Computed values

Task: estimate the harmonic transition-state theory on r2SCAN+rVV10//rev-vdW-DF2 result for MoO3(a) → MoO2(a) + O(a) on the Mo(321) facet (remark: the same calculation in rev-vdW-DF2 missed its lab check on barriers).
Answer: 200 °C forward rate constant, log10(k/s⁻¹) 11.9, 300 °C forward rate constant, log10(k/s⁻¹) 12.1, 400 °C forward rate constant, log10(k/s⁻¹) 12.2, log10 of the reverse reaction rate per site in s⁻¹ at unit coverages and 300 °C 2.9 and base-10 logarithm of the reactive sticking coefficient at 300 °C 0.0